{"formula": "Co₄Ga₃Ge", "sg": "R3", "xc": "DFT-r2SCAN", "Ge quadrupolar coupling constant C_Q (absolute value) [MHz]": 39.5, "highest nuclear quadrupole resonance frequency of germanium [MHz]": 6.58}